Relaxed structures from a DFT study of Cu on Mg's site in MgZn3Se4 (P-43m)

They can include metastable forms and reference structures, such as a clean host or a free molecule. Learned potentials proposed many of the starting structures, and made any amorphous part.

A periodic cell (CuMg5Se24Zn18, charge +3), relaxed in DD-RSH-CAM with forces of up to 0.11 eV/Å left:
48
Lattice="-5.7376 -5.7376 5.7376 -5.7376 5.7376 5.7376 -5.7376 0 -11.4751" pbc="T T T"
Se -7.257 1.507 -7.167
Zn -8.625 -2.946 -5.79
Mg -5.805 0.007 -5.718
Zn -8.603 2.953 -5.695
Se -10.067 -4.457 -4.333
Se -12.894 -1.504 -4.309
Se -7.267 -1.515 -4.298
Se -10.021 1.53 -4.297
Zn -11.508 -2.956 -2.891
Zn -2.928 -0.071 -2.919
Zn -8.612 -0.008 -2.88
Zn -5.726 2.864 -2.852
Zn -11.418 2.957 -2.89
Se -7.196 -4.279 -1.47
Se -10.015 -1.514 -1.516
Se -4.337 -1.431 -1.464
Se -15.728 -1.247 -1.469
Se -12.904 1.515 -1.541
Se -7.206 1.452 -1.469
Se -10.02 4.316 -1.422
Mg -11.449 0.025 -0.072
Zn -8.609 -2.883 -0.004
Zn -8.603 2.86 -0.004
Mg -5.765 0.013 0.066
Se -7.186 4.321 1.422
Se -10.018 -4.281 1.466
Se -7.197 -1.523 1.515
Se -12.877 -1.423 1.455
Se -1.479 -1.24 1.462
Se -9.998 1.452 1.464
Se -4.312 1.512 1.525
Zn -11.484 2.86 2.846
Zn -5.699 -2.955 2.886
Zn -14.285 -0.07 2.915
Zn -8.597 -0.01 2.876
Zn -5.784 2.952 2.877
Zn -2.966 0.062 2.964
Se -7.153 -4.457 4.335
Se -9.952 -1.507 4.293
Se -4.314 -1.498 4.301
Se -7.186 1.53 4.288
Mg -11.405 0.017 5.716
Mg -5.737 0.013 5.737
Zn -8.595 2.959 5.682
Cu -5.733 5.576 5.73
Zn -8.588 -2.946 5.776
Se -9.945 1.512 7.166
Zn -8.503 0.047 8.5

A periodic cell (CuMg5Se24Zn18, charge +3, net moment 2 μB), relaxed in DD-RSH-CAM with forces of up to 0.15 eV/Å left:
48
Lattice="-5.7376 -5.7376 5.7376 -5.7376 5.7376 5.7376 -5.7376 0 -11.4751" pbc="T T T"
Se -7.24 1.488 -7.195
Zn -8.64 -2.94 -5.753
Mg -5.783 0.001 -5.718
Zn -8.6 2.928 -5.718
Se -10.062 -4.396 -4.321
Se -12.911 -1.487 -4.295
Se -7.264 -1.5 -4.295
Se -10.018 1.513 -4.298
Zn -11.469 -2.95 -2.902
Zn -5.741 -2.858 -2.892
Zn -8.624 0.017 -2.893
Zn -2.897 -0.02 -2.899
Zn -11.424 2.925 -2.879
Se -7.198 -4.264 -1.467
Se -10.026 -1.489 -1.514
Se -15.735 -1.357 -1.468
Se -4.311 -1.433 -1.467
Se -12.925 1.499 -1.508
Se -7.212 1.461 -1.475
Se -10.019 4.311 -1.445
Zn -8.612 -2.853 -0.005
Mg -11.438 0.021 -0.035
Mg -5.773 0.001 0.033
Zn -8.599 2.884 -0.003
Se -7.177 4.311 1.446
Se -10.021 -4.27 1.463
Se -7.2 -1.5 1.512
Se -12.904 -1.429 1.452
Se -1.486 -1.377 1.475
Se -9.988 1.467 1.471
Se -4.291 1.485 1.496
Zn -11.468 -2.851 2.886
Zn -5.741 -2.942 2.894
Zn -14.31 -0.016 2.889
Zn -8.584 0.018 2.888
Zn -2.935 0.007 2.928
Zn -5.753 2.924 2.871
Se -7.159 -4.397 4.324
Se -9.951 -1.491 4.299
Se -4.311 -1.49 4.298
Se -7.182 1.514 4.286
Zn -8.57 -2.951 5.743
Mg -11.432 0.018 5.712
Mg -5.739 0.02 5.738
Zn -8.606 2.929 5.684
Cu -5.723 5.623 5.721
Se -9.968 1.501 7.193
Zn -8.54 0.009 8.541

A periodic cell (CuMg5Se24Zn18, charge +2, net moment 3 μB), relaxed in DD-RSH-CAM with forces of up to 0.11 eV/Å left:
48
Lattice="-5.7376 -5.7376 5.7376 -5.7376 5.7376 5.7376 -5.7376 0 -11.4751" pbc="T T T"
Se -7.219 1.482 -7.19
Zn -8.598 -2.876 -5.762
Mg -5.761 0.009 -5.737
Zn -8.612 2.891 -5.724
Se -10.04 -4.325 -4.304
Se -7.215 -1.479 -4.281
Se -10.008 1.46 -4.284
Zn -11.487 -2.885 -2.874
Zn -8.594 -0.012 -2.859
Zn -2.888 -0.031 -2.89
Zn -11.418 2.884 -2.884
Zn -5.732 2.865 -2.869
Se -7.202 -4.273 -1.475
Se -10.016 -1.479 -1.478
Se -4.293 -1.452 -1.455
Se -12.931 1.485 -1.489
Se -7.199 1.464 -1.465
Se -10.017 4.296 -1.457
Se -15.81 -1.379 -1.397
Zn -8.611 -2.881 -0.008
Cu -17.183 0.01 -0.022
Mg -11.456 0.01 -0.027
Mg -5.742 0.012 0.027
Zn -8.595 2.871 -0.007
Se -12.918 -1.446 1.448
Se -1.453 -1.432 1.442
Se -10.011 -4.28 1.467
Se -7.201 -1.487 1.471
Se -10.002 1.471 1.457
Se -4.286 1.483 1.486
Se -7.187 4.296 1.455
Zn -5.72 -2.884 2.862
Zn -14.313 -0.029 2.873
Zn -8.613 -0.012 2.85
Zn -2.871 0.041 2.872
Zn -11.472 2.862 2.856
Zn -5.752 2.895 2.875
Se -7.182 -4.329 4.308
Se -9.995 -1.472 4.278
Se -4.277 -1.468 4.269
Se -7.193 1.461 4.271
Mg -11.458 0.006 5.715
Mg -5.746 -0.016 5.744
Zn -8.596 2.879 5.686
Zn -8.607 -2.88 5.751
Se -7.213 -1.469 7.215
Se -9.999 1.477 7.191
Zn -8.601 0.019 8.597

A periodic cell (CuMg5Se24Zn18, charge +1, net moment 2 μB), relaxed in DD-RSH-CAM with forces of up to 0.13 eV/Å left:
48
Lattice="-5.7376 -5.7376 5.7376 -5.7376 5.7376 5.7376 -5.7376 0 -11.4751" pbc="T T T"
Zn -8.634 0.039 -8.575
Se -7.207 1.479 -7.173
Zn -8.618 -2.893 -5.765
Mg -5.76 0.003 -5.719
Zn -8.61 2.9 -5.73
Se -10.051 -4.342 -4.318
Se -12.925 -1.46 -4.284
Se -7.223 -1.479 -4.289
Se -10.013 1.486 -4.279
Zn -11.497 -2.902 -2.881
Zn -8.608 -0.005 -2.872
Zn -2.887 -0.039 -2.877
Zn -11.466 2.905 -2.886
Zn -5.732 2.866 -2.857
Se -7.206 -4.275 -1.482
Se -10.016 -1.484 -1.48
Se -4.304 -1.451 -1.453
Se -15.739 -1.377 -1.468
Se -12.915 1.486 -1.486
Se -7.201 1.456 -1.46
Se -10.025 4.296 -1.45
Zn -8.605 -2.873 -0.003
Mg -11.464 0.01 -0.04
Mg -5.748 0.006 0.036
Zn -8.603 2.868 -0.005
Se -12.907 -1.45 1.447
Se -7.185 4.296 1.446
Se -10.006 -4.276 1.474
Se -7.195 -1.487 1.476
Se -1.469 -1.374 1.458
Se -10.006 1.456 1.454
Se -4.295 1.485 1.479
Zn -5.711 -2.899 2.874
Zn -14.324 -0.04 2.871
Zn -8.601 -0.006 2.865
Zn -11.476 2.866 2.85
Zn -5.744 2.902 2.877
Se -7.158 -4.343 4.31
Se -9.99 -1.476 4.283
Se -4.286 -1.457 4.279
Se -7.197 1.485 4.273
Mg -11.452 0.008 5.716
Mg -5.737 0.017 5.736
Zn -8.597 2.901 5.723
Cu -5.736 5.636 5.734
Zn -8.592 -2.895 5.755
Se -10.002 1.48 7.167
Zn -8.573 0.04 8.566

A periodic cell (CuMg5Se24Zn18, net moment 1 μB), relaxed in DD-RSH-CAM with forces of up to 0.13 eV/Å left:
48
Lattice="-5.7376 -5.7376 5.7376 -5.7376 5.7376 5.7376 -5.7376 0 -11.4751" pbc="T T T"
Se -7.223 1.48 -7.179
Zn -8.62 -2.912 -5.748
Mg -5.768 0 -5.73
Zn -8.62 2.922 -5.734
Se -10.025 -4.351 -4.292
Se -7.222 -1.482 -4.287
Se -10.02 1.483 -4.289
Zn -11.474 -2.913 -2.885
Zn -8.615 0.001 -2.883
Zn -2.886 -0.016 -2.891
Zn -11.467 2.918 -2.892
Zn -5.731 2.863 -2.865
Se -7.187 -4.28 -1.458
Se -10.015 -1.478 -1.483
Se -4.304 -1.448 -1.464
Se -7.2 1.449 -1.464
Se -12.909 1.478 -1.489
Se -10.017 4.289 -1.44
Zn -8.606 -2.869 -0.004
Mg -11.459 0.005 -0.029
Mg -5.753 0.001 0.025
Cu -0.001 0.002 -0.001
Zn -8.603 2.86 -0.004
Se -1.451 -1.374 1.448
Se -7.192 4.289 1.436
Se -10.023 -4.28 1.452
Se -7.198 -1.481 1.478
Se -12.908 -1.447 1.457
Se -10.007 1.45 1.458
Se -4.302 1.478 1.481
Zn -5.733 -2.911 2.878
Zn -14.324 -0.016 2.884
Zn -8.595 0 2.878
Zn -2.897 0.017 2.892
Zn -11.478 2.862 2.858
Zn -5.74 2.918 2.884
Se -7.183 -4.35 4.283
Se -9.99 -1.482 4.282
Se -4.29 -1.476 4.287
Se -7.189 1.484 4.281
Zn -8.589 -2.913 5.739
Mg -11.443 0.003 5.726
Mg -5.737 0.011 5.736
Zn -8.587 2.923 5.725
Se -7.182 -1.48 7.183
Se -9.986 1.482 7.173
Zn -8.574 0.016 8.573
Se -10.019 -1.373 10.02

A periodic cell (CuMg5Se24Zn18, charge -1), relaxed in DD-RSH-CAM:
48
Lattice="-5.7376 -5.7376 5.7376 -5.7376 5.7376 5.7376 -5.7376 0 -11.4751" pbc="T T T"
Zn -8.571 -0.029 -8.639
Se -7.2 1.465 -7.199
Zn -8.641 2.899 -5.779
Zn -8.646 -2.904 -5.721
Mg -5.745 0.004 -5.745
Se -10.057 -4.317 -4.318
Se -7.202 -1.463 -4.285
Se -10.013 1.468 -4.279
Zn -11.458 -2.903 -2.91
Zn -5.736 -2.861 -2.867
Zn -8.612 -0.001 -2.875
Zn -11.515 2.899 -2.904
Zn -2.83 0.028 -2.838
Se -7.197 -4.281 -1.466
Se -10.022 -1.464 -1.463
Se -4.271 -1.459 -1.46
Se -12.938 1.467 -1.468
Se -7.194 1.459 -1.46
Se -10.02 4.28 -1.467
Zn -8.604 -2.867 -0.003
Mg -11.489 0.002 -0.012
Mg -5.722 0.003 0.007
Zn -8.605 2.882 -0.004
Se -1.412 -1.41 1.412
Se -10.013 -4.281 1.459
Se -12.94 -1.461 1.454
Se -7.187 -1.463 1.459
Se -10.016 1.459 1.452
Se -4.271 1.466 1.462
Se -7.191 4.28 1.461
Zn -14.38 0.027 2.831
Zn -11.473 -2.861 2.86
Zn -5.75 -2.903 2.903
Zn -8.599 0 2.868
Zn -5.695 2.898 2.897
Se -7.152 -4.317 4.312
Se -10.009 -1.461 4.281
Se -4.273 -1.452 4.273
Se -7.196 1.467 4.273
Cu -5.734 -5.729 5.733
Zn -8.564 -2.904 5.713
Mg -11.467 0.005 5.741
Mg -5.736 0.004 5.735
Zn -8.569 2.9 5.771
Se -7.2 -1.454 7.195
Se -10.008 1.465 7.192
Zn -8.637 -0.029 8.632
Se -10.059 -1.411 10.055

A periodic cell (CuMg5Se24Zn18, charge +1, atomic moments summing to 1.5 μB), relaxed in r2SCAN:
48
Lattice="-5.7376 -5.7376 5.7376 -5.7376 5.7376 5.7376 -5.7376 0 -11.4751" pbc="T T T"
Se -7.239 1.495 -7.2
Zn -8.634 -2.9 -5.77
Mg -5.758 0.004 -5.726
Zn -8.626 2.918 -5.727
Se -10.108 -4.359 -4.375
Se -12.928 -1.471 -4.28
Se -7.245 -1.501 -4.28
Se -10.013 1.501 -4.283
Zn -11.502 -2.908 -2.901
Zn -8.613 0.001 -2.88
Zn -11.451 2.93 -2.905
Zn -5.732 2.859 -2.864
Zn -2.852 -0.022 -2.842
Se -7.23 -4.284 -1.498
Se -10.008 -1.505 -1.507
Se -4.284 -1.459 -1.472
Se -12.939 1.508 -1.523
Se -7.206 1.459 -1.47
Se -10.002 4.29 -1.465
Se -15.777 -1.345 -1.426
Zn -8.606 -2.88 -0.004
Mg -11.47 0.009 -0.04
Mg -5.744 0.004 0.034
Zn -8.604 2.861 -0.005
Se -1.434 -1.334 1.423
Se -9.982 -4.283 1.492
Se -12.926 -1.458 1.463
Se -7.202 -1.511 1.507
Se -10.003 1.461 1.465
Se -4.274 1.504 1.508
Se -7.207 4.29 1.46
Zn -14.356 -0.025 2.834
Zn -5.707 -2.915 2.897
Zn -8.599 0.001 2.875
Zn -2.891 0.014 2.888
Zn -11.479 2.858 2.858
Zn -5.753 2.927 2.891
Se -9.972 -1.496 4.275
Se -4.28 -1.473 4.272
Se -7.193 1.5 4.272
Se -7.113 -4.358 4.379
Mg -11.452 0.008 5.723
Mg -5.736 0.014 5.735
Zn -8.573 2.923 5.714
Cu -5.732 5.631 5.73
Zn -8.58 -2.893 5.763
Se -9.961 1.498 7.194
Zn -8.582 0.004 8.582

A periodic cell (CuMg5Se24Zn18, atomic moments summing to 0.8 μB), relaxed in r2SCAN:
48
Lattice="-5.7376 -5.7376 5.7376 -5.7376 5.7376 5.7376 -5.7376 0 -11.4751" pbc="T T T"
Zn -8.544 0.01 -8.626
Se -9.983 -1.447 -7.225
Se -7.228 1.494 -7.168
Zn -8.678 -2.907 -5.738
Mg -5.759 0.003 -5.704
Zn -8.676 2.895 -5.729
Se -10.15 -4.306 -4.306
Se -7.246 -1.502 -4.267
Se -12.826 4.325 -4.3
Se -10.023 1.455 -4.248
Zn -11.507 -2.857 -2.851
Zn -8.604 -0.007 -2.861
Zn -5.744 2.872 -2.87
Zn -2.805 0.012 -2.831
Zn -11.484 2.86 -2.848
Se -7.234 -4.278 -1.488
Se -10.016 -1.468 -1.46
Se -4.245 -1.467 -1.472
Se -12.978 1.458 -1.46
Se -7.2 1.465 -1.463
Se -10.028 4.277 -1.451
Zn -8.611 -2.875 0.002
Mg -11.495 0.001 0.008
Mg -5.72 -0.004 0.005
Cu -0.01 0.006 -0.003
Zn -8.61 2.868 0.004
Se -9.989 -4.276 1.498
Se -12.975 -1.461 1.471
Se -7.201 -1.478 1.464
Se -10.007 1.466 1.477
Se -4.244 1.465 1.47
Se -7.19 4.271 1.462
Zn -14.412 0.012 2.836
Zn -5.714 -2.861 2.863
Zn -8.61 -0.02 2.87
Zn -11.478 2.864 2.873
Zn -5.724 2.866 2.865
Se -7.086 -4.293 4.315
Se -9.989 -1.498 4.277
Se -7.2 1.461 4.257
Se -4.384 4.318 4.326
Zn -8.551 -2.902 5.741
Mg -11.462 0.007 5.72
Mg -5.75 -0.014 5.741
Zn -8.537 2.906 5.735
Se -7.239 -1.45 7.237
Se -9.987 1.505 7.175
Zn -8.682 0.005 8.633
